Calculated properties

formula & symmetry & system & method & remark & result \\
\hline
amorphous In-Ga-Zn-O (In:Ga:Zn = 2:1:2) & - & O atom (neighbours Zn at 1.94 Å (which has 4 O), Zn at 2.05 Å (4 O), In at 2.15 Å (6 O), In at 2.21 Å (5 O)), defect-free, quenched sample 4 & r2SCAN ΔSCF & not checked against measurements; a learned potential made the glass & O 1s chemical shift in binding energy, referenced to the average of all O sites in the defect-free film 0.02 eV \\
InGaZnO$_4$ in a low-density amorphous state at 5.53 g/cm³ & - & O atom (of those within 4 Å) whose 1s level changes most at an O vacancy holding one H (charge +1) & HSE06 ΔSCF on r2SCAN geometries & not checked against measurements; a learned potential made the glass; without the cell's charged background, about 0.2 eV higher per unit of positive charge; some sites aren't minima in HSE06; some sites include a lasting rearrangement of the glass & O 1s core-level shift (CLS) averaged over 24 sites and referenced to the mean O binding energy in the defect-free film 0.17 eV; XPS binding-energy shift of O 1s from the oxygen average in the defect-free film (lowest value among 24 sites) -0.88 eV; XPS binding-energy shift of O 1s from the oxygen average in the defect-free film (highest value among 24 sites) 1.46 eV; O 1s XPS binding energy shift from the oxygen average of the defect-free film, mean of the 4 sites coordinated to 3 In and 1 Zn -0.04 eV; site-averaged O 1s CLS in 1 In + 1 Ga + 1 Zn coordination (5 sites, site BE minus mean O BE in the defect-free film) -0.03 eV \\
amorphous In-Ga oxide (In:Ga = 3:1) & - & O atom (neighbours In at 2.13 Å (which has 5 O), In at 2.16 Å (6 O), In at 2.22 Å (5 O), In at 2.31 Å (6 O)), defect-free, quenched sample 3 & r2SCAN ΔSCF & not checked against measurements; a learned potential made the glass & O 1s chemical shift in binding energy, referenced to the average of all O sites in the defect-free film 0.33 eV \\
Al$_2$O$_3$/Al$_{0.25}$Ga$_{0.75}$N(0001) interface & - & O atom (bonded to 2 Al at 1.69 to 1.73 Å with an angle of 120°; 3.4 Å from the defect's centre; 4.9 Å into the amorphous Al2O3 from the interface at the Ga face (0001) of Al0.25Ga0.75N) at an O vacancy (charge 0; 3.9 Å into the amorphous Al2O3 from the interface at the N face (000-1) of Al0.25Ga0.75N) in a stack & r2SCAN ΔSCF on HSE06 geometries & atoms' shifts narrowly missed their lab check; one small model of the interface; the glass has partly ordered & ΔBE(O 1s) vs. the interior mean of defect-free amorphous Al$_2$O$_3$ -1.38 eV \\
amorphous In-Zn-O with In:Zn = 1:3 & - & random atom, defect-free & r2SCAN ΔSCF & not checked against measurements; a learned potential made the glass & O 1s XPS binding energy shift from the oxygen average of the defect-free film, mean of the 11 sites coordinated to 1 In and 3 Zn 0.02 eV; O 1s BE shift vs. the defect-free film's O mean (average of the 6 sites with 4 Zn as bonded neighbors) 0.22 eV; Zn 2p core-level shift (CLS) averaged over 8 sites and referenced to the mean Zn binding energy in the defect-free film -0.05 eV; XPS binding-energy shift of Zn 2p from the zinc average in the defect-free film (lowest value among 8 sites) -0.40 eV; XPS binding-energy shift of Zn 2p from the zinc average in the defect-free film (highest value among 8 sites) 0.20 eV; 1σ of the Zn 2p CLS (N = 8 sites) 0.22 eV \\
amorphous In-Ga-Zn-O (In:Ga:Zn = 4:2:3) & - & O atom (neighbours Ga at 1.84 Å (which has 3 O), Zn at 1.90 Å (4 O), In at 2.14 Å (5 O); 2.23 Å from the defect) at an O vacancy holding two H (charge 0; as two H on metals; the missing O was bonded to 2 In and 2 Ga; nearest metals Ga at 1.7 Å, Ga at 2.2 Å, In at 2.4 Å, In at 2.4 Å and Zn at 3.6 Å) & LAK ΔSCF on r2SCAN geometries & not checked against measurements; a learned potential made the glass & O 1s chemical shift in binding energy, referenced to the average of all O sites in the defect-free film 0.06 eV \\
SiO$_2$ film on (11$\bar{2}$0)-oriented 4H-SiC & - & O atom (bonded to 2 Si at 1.61 Å with an angle of 144°; 4.6 Å from the defect's centre; 4.7 Å into the amorphous SiO2 from the interface) at an O vacancy (charge 0; 4.0 Å into the amorphous SiO2 from the interface) in a stack & r2SCAN ΔSCF on HSE06 geometries & atoms' shifts narrowly missed their lab check; one small model of the interface & ΔBE(O 1s) vs. the interior mean of defect-free amorphous SiO$_2$ -0.12 eV \\
amorphous In-Zn oxide (In:Zn = 1:5) & - & O atom (neighbours Zn at 1.98 Å (which has 4 O), Zn at 2.02 Å (4 O), In at 2.18 Å (6 O), In at 2.23 Å (6 O); 3.78 Å from the defect) at an O vacancy holding one H (charge +1; as H on metal; the missing O was bonded to 4 Zn; nearest metals Zn at 1.9 Å, Zn at 2.0 Å, Zn at 2.0 Å, Zn at 2.8 Å and Zn at 3.1 Å) & LAK ΔSCF on r2SCAN geometries & not checked against measurements; a learned potential made the glass; without the cell's charged background, about 0.2 eV higher per unit of positive charge & O 1s chemical shift in binding energy, referenced to the average of all O sites in the defect-free film -0.08 eV \\
Al2O3 on GaN(0001) & - & O atom (bonded to 3 Al at 1.73 to 1.89 Å; 2.2 Å from the defect's centre; 3.0 Å into the amorphous Al2O3 from the interface at the Ga face (0001) of GaN) at an O vacancy (charge 0; 3.6 Å into the amorphous Al2O3 from the interface at the Ga face (0001) of GaN) in a stack & HSE06 ΔSCF & atoms' shifts narrowly missed their lab check; one small model of the interface; the glass has partly ordered & ΔBE(O 1s) vs. the interior mean of defect-free amorphous Al$_2$O$_3$ -0.70 eV \\
non-crystalline La$_2$O$_3$ layer over a non-crystalline SiO$_2$ underlayer & - & O atom (bonded to 2 Si at 1.62 to 1.64 Å with an angle of 124°; 6.2 Å into the amorphous SiO2 from the interface) in a stack & HSE06 ΔSCF & atoms' shifts narrowly missed their lab check; one small model of the interface; includes this model's interface dipole & O 1s chemical shift from the average binding energy in the bulk-like region of the amorphous La$_2$O$_3$ 4.15 eV \\
amorphous ZrO2 on amorphous Al2O3 & - & O atom (bonded to 1 H at 0.96 Å and 3 Zr at 2.21 to 2.40 Å; bonded to the added H; 0.5 Å into the amorphous ZrO2 from the interface) at interstitial H (charge +1; at the interface) in a stack & HSE06 ΔSCF & atoms' shifts narrowly missed their lab check; one small model of the interface & ΔBE(O 1s) vs. the interior mean of defect-free amorphous ZrO$_2$ 2.66 eV \\
4H-SiC & - & N-O pair (N$_\text{C}$–O$_\text{i}$), 4H polytype, charge +1, on the C site with 4 Si at 1.88 to 1.90 Å, atom: O with 1 C at 1.42 Å and 1 Si at 1.59 Å, part of the defect & HSE06 ΔSCF on r2SCAN geometries & such values missed their lab check & O 1s core-level binding energy shift relative to substitutional O on the C site in charge state +2 -1.48 eV \\
non-crystalline HfO$_2$ layer over a non-crystalline Al$_2$O$_3$ underlayer & - & O atom (bonded to 3 Al at 1.74 to 1.85 Å; 2.4 Å from the defect's centre; 3.0 Å into the amorphous Al2O3 from the interface) at an O vacancy (charge 0; 1.9 Å into the amorphous Al2O3 from the interface) in a stack & PBEsol ΔSCF on HSE06 geometries & atoms' shifts narrowly missed their lab check; one small model of the interface & XPS binding-energy shift of O 1s from the same atom's defect-free value 0.23 eV; O 1s initial-state shift referenced to the same atom without the defect 0.53 eV; final-state (screening) contribution to the O 1s binding energy shift relative to the same atom in the defect-free structure -0.30 eV \\
beta-Ga$_2$O$_3$ & - & O-site Te, charge 0, on the O site with 3 Ga at 1.84 to 1.94 Å, atom: O with 4 Ga at 1.87 to 2.13 Å, 4.3 Å from the defect & HSE06 ΔSCF on r2SCAN geometries & such values missed their lab check & O 1s XPS chemical shift vs. the equivalent site in the defect-free crystal 0.24 eV; O 1s core-level shift with respect to the site-averaged pristine bulk value 0.34 eV \\
amorphous Ga-Zn-O with Ga:Zn = 5:1 & - & O atom (neighbours Ga at 1.82 Å (which has 4 O), Ga at 1.91 Å (4 O), Ga at 2.06 Å (6 O); 2.67 Å from the defect) at an O vacancy (charge 0; the missing O was bonded to 3 Ga; nearest metals Ga at 1.6 Å, Ga at 1.6 Å, Ga at 2.3 Å, Ga at 3.3 Å and Ga at 3.7 Å) & LAK ΔSCF on r2SCAN geometries & not checked against measurements; a learned potential made the glass & O 1s chemical shift in binding energy, referenced to the average of all O sites in the defect-free film -0.09 eV \\
amorphous In-Ga-Zn-O (In:Ga:Zn = 4:1:1) & - & O atom (neighbours In at 2.06 Å (which has 5 O), In at 2.12 Å (5 O), In at 2.14 Å (5 O); 2.24 Å from the defect) at an O vacancy (charge +2; the missing O was bonded to 4 In; nearest metals In at 2.3 Å, In at 2.3 Å, In at 2.5 Å, In at 2.6 Å and Ga at 3.7 Å) & LAK ΔSCF on r2SCAN geometries & not checked against measurements; a learned potential made the glass; without the cell's charged background, about 0.2 eV higher per unit of positive charge & O 1s chemical shift in binding energy, referenced to the average of all O sites in the defect-free film 0.09 eV \\
a-Al$_2$O$_3$ (7.2 OH/nm²) & - & O atom (bonded to C and Si, and to Al of the surface) of intact adsorbed SiMe3(OMe), coverage 0.90 per nm² & HSE06 ΔSCF on r2SCAN+rVV10 geometries & not checked against measurements; one small patch, and a learned potential made the glass; the surface is metastable, as it has a lower form & core-level O 1s binding-energy shift (relative to O bonded to C and Si in gaseous SiMe3(OMe)) 1.03 eV \\
amorphous Al2O3 on amorphous InGaZn4O7 & - & O atom (bonded to 3 Al at 1.79 to 1.93 Å; 3.6 Å into the amorphous Al2O3 from the interface) in a stack & PBEsol ΔSCF on HSE06 geometries & atoms' shifts narrowly missed their lab check; one small model of the interface; includes this model's interface dipole & O 1s chemical shift from the average binding energy in the bulk-like region of the amorphous InGaZn$_4$O$_7$ 0.70 eV; initial-state O 1s CLS (vs. a-InGaZn$_4$O$_7$ interior average) -0.56 eV; final-state part of the O 1s CLS (vs. a-InGaZn$_4$O$_7$ interior mean) 1.26 eV \\
m-ZrO$_2$ & - & Zr-site Rh, charge -1, atom: O with 3 Zr at 2.07 to 2.13 Å, 2.9 Å from the defect & r2SCAN ΔSCF & such values missed their lab check & O 1s XPS chemical shift vs. the equivalent site in the defect-free crystal -0.83 eV; O 1s core-level shift with respect to the site-averaged pristine bulk value -0.61 eV; O 1s initial-state CLS vs. the equivalent site in defect-free bulk -0.81 eV; screening contribution to the O 1s binding-energy shift with respect to the corresponding site in the pristine crystal -0.02 eV \\
amorphous In-Ga-Zn oxide (In:Ga:Zn = 3:1:2) & - & O atom (neighbours In at 2.06 Å (which has 4 O), In at 2.07 Å (5 O), In at 2.17 Å (5 O); 2.08 Å from the defect) at an O vacancy (charge +2; the missing O was bonded to 2 In and 1 Ga; nearest metals In at 2.3 Å, In at 2.4 Å, Ga at 2.6 Å, Zn at 3.4 Å and Ga at 3.5 Å) & HSE06 ΔSCF on r2SCAN geometries & not checked against measurements; a learned potential made the glass; without the cell's charged background, about 0.2 eV higher per unit of positive charge & O 1s chemical shift in binding energy, referenced to the average of all O sites in the defect-free film 0.17 eV \\
amorphous In-Ga-Zn-O (In:Ga:Zn = 2:2:1) & - & O atom (neighbours Ga at 1.90 Å (which has 3 O), In at 2.14 Å (5 O), In at 2.14 Å (5 O); 2.89 Å from the defect) at interstitial H (charge -1; as H on metal; nearest metals Ga at 1.6 Å, In at 2.5 Å, Zn at 3.3 Å, Zn at 3.3 Å and In at 3.3 Å) & HSE06 ΔSCF on r2SCAN geometries & not checked against measurements; a learned potential made the glass; usually not the lowest form at this charge; without the cell's charged background, about 0.2 eV higher per unit of positive charge & O 1s chemical shift in binding energy, referenced to the average of all O sites in the defect-free film -0.42 eV \\
a-HfO$_2$/a-SiO$_2$ capacitor with TiN(001) top and bottom electrodes and an extra 1.7 O atoms per nm² & - & O atom (bonded to 2 Si at 1.62 Å with an angle of 128°; 4.3 Å into the amorphous SiO2 from the electrode's outer plane) in a stack & LAK ΔSCF on r2SCAN geometries & atoms' shifts narrowly missed their lab check; one small model of the interface; the shift's zero is unsure by a few tenths of an eV; includes this model's interface dipole & O 1s binding energy shift relative to the average in amorphous HfO$_2$ at 3 to 5.5 Å from the metal 1.26 eV \\
TiN(111)–orthorhombic Hf$_{0.5}$Zr$_{0.5}$O$_2$–TiN(111) sandwich structure with its oxygen content raised by 5.6 atoms/nm² & - & O atom (bonded to 3 Ti at 2.10 to 2.40 Å and 2 Zr at 2.17 to 2.32 Å; 2.9 Å from the defect's centre; 1.5 Å outside the electrode's outer plane that the polarization points away from) at F on O's site (1.3 Å outside the electrode's outer plane that the polarization points away from) in a stack & PBEsol ΔSCF on r2SCAN geometries & atoms' shifts narrowly missed their lab check; one small model of the interface; the oxide has a head-to-head domain wall & XPS binding-energy shift of O 1s from the same atom's defect-free value 0.12 eV; O 1s initial-state shift referenced to the same atom without the defect 0.10 eV; final-state (screening) contribution to the O 1s binding energy shift relative to the same atom in the defect-free structure 0.02 eV \\
amorphous In-Ga-Zn-O (In:Ga:Zn = 1:2:1) & - & O atom (of those within 4 Å) whose 1s level changes most at an O vacancy holding two H (charge 0) & r2SCAN ΔSCF & not checked against measurements; a learned potential made the glass; some sites include a lasting rearrangement of the glass & O 1s core-level shift (CLS) averaged over 4 sites and referenced to the mean O binding energy in the defect-free film -0.51 eV; XPS binding-energy shift of O 1s from the oxygen average in the defect-free film (lowest value among 4 sites) -0.78 eV; XPS binding-energy shift of O 1s from the oxygen average in the defect-free film (highest value among 4 sites) -0.03 eV; 1σ of the O 1s CLS (N = 4 sites) 0.35 eV \\
ZnO & - & Zn-site Na, charge -1, atom: O with 3 Zn at 1.91 to 1.92 Å and 1 Na at 2.18 Å, 2.2 Å from the defect & r2SCAN ΔSCF & such values missed their lab check & binding-energy shift of the O 1s photoemission peak from its position in the defect-free material -1.08 eV; initial-state component of the oxygen 1s XPS chemical shift, referenced to the defect-free host -1.23 eV; ΔE$_B$(O 1s) due to final-state effects (vs. the pristine host) 0.15 eV \\
(001) silicon with HfO$_2$ over an interlayer of SiO$_2$ & - & O atom (bonded to 2 Si at 1.62 to 1.69 Å with an angle of 140°; 3.4 Å from the defect's centre; 1.0 Å into the amorphous SiO2 from the Si/SiO2 interface at the channel's upper face) at a Si dangling bond (backed by three Si) (charge -1; 0.2 Å into the Si from the Si/SiO2 interface at the channel's upper face) in a stack & HSE06 ΔSCF & atoms' shifts narrowly missed their lab check; one small model of the interface & E$_B$(O 1s) − mean E$_B$(O 1s, interior of defect-free a-SiO$_2$ on the upper channel face) -1.20 eV \\
amorphous HfO2 on amorphous InGaZn4O7 & - & O atom (bonded to 4 Hf at 2.01 to 2.80 Å; 2.6 Å into the amorphous HfO2 from the interface) in a stack & PBEsol ΔSCF on HSE06 geometries & atoms' shifts narrowly missed their lab check; one small model of the interface; includes this model's interface dipole & O 1s chemical shift from the average binding energy in the bulk-like region of the amorphous InGaZn$_4$O$_7$ -0.74 eV; initial-state O 1s CLS (vs. a-InGaZn$_4$O$_7$ interior average) -0.95 eV; final-state part of the O 1s CLS (vs. a-InGaZn$_4$O$_7$ interior mean) 0.21 eV \\
hexagonal La$_2$O$_3$ & P$\bar{3}$m1 & La-site Si, charge +1, atom: O with 5 La at 2.38 to 2.86 Å, 3.6 Å from the defect & HSE06 ΔSCF on r2SCAN geometries & such values missed their lab check & O 1s XPS chemical shift vs. the equivalent site in the defect-free crystal -0.21 eV; O 1s core-level shift with respect to the site-averaged pristine bulk value -0.47 eV \\
clean (110)-oriented NiAl surface & - & O atom (bonded to Mo, and to Al of the surface) of intact adsorbed MoOCl4, coverage 1.08 per nm² & r2SCAN ΔSCF on r2SCAN+rVV10 geometries & not checked against measurements; may be in another magnetic state; at best metastable, as a reacted form is lower & O 1s binding energy shift relative to O bonded to Mo in gas-phase MoOCl$_4$ (work function of the adsorbate-free surface added) -4.88 eV; O 1s CLS in the initial-state approximation, relative to O bonded to Mo in gas-phase MoOCl$_4$, after addition of the adsorbate-free slab's work function -1.51 eV; electronic relaxation part of the work-function-corrected oxygen 1s XPS shift vs. O attached to Mo in MoOCl$_4$ vapour (Φ of the adsorbate-free surface added) -3.37 eV \\
atomistic model 3 of SiO$_2$ on the (001) surface of silicon & - & O atom (bonded to 2 Si at 1.62 to 1.63 Å with an angle of 148°; 3.0 Å from the defect's centre; 1.1 Å into the amorphous SiO2 from the interface) at a Si dangling bond (backed by three Si, a model of the Pb1 centre) with added F (charge 0; 0.2 Å into the Si from the interface) in a stack & r2SCAN ΔSCF on HSE06 geometries & atoms' shifts narrowly missed their lab check; one small model of the interface & XPS binding-energy shift of O 1s from the same atom's defect-free value -0.08 eV \\
α-BeO & - & Be-site B, charge +1, atom: O with 1 B at 1.51 Å and 3 Be at 1.73 Å, 1.5 Å from the defect & PBEsol ΔSCF on r2SCAN geometries & such values missed their lab check & binding-energy shift of the O 1s photoemission peak from its position in the defect-free material 1.52 eV \\
a-HfO$_2$ (6.7 OH/nm²) & - & O atom (bonded to H and C; donating an H bond to O) of intact adsorbed HCOOH, coverage 0.84 per nm² & r2SCAN ΔSCF on r2SCAN+rVV10 geometries & not checked against measurements; one small patch, and a learned potential made the glass; at best metastable, as a reacted form is lower & O 1s core-level shift with respect to the O atom bound to H and C in gaseous HCOOH -2.45 eV; initial-state part of the O 1s shift (relative to O bonded to H and C in gaseous HCOOH) -0.48 eV; final-state (screening) part of the O 1s shift (relative to O bonded to H and C in gaseous HCOOH) -1.97 eV \\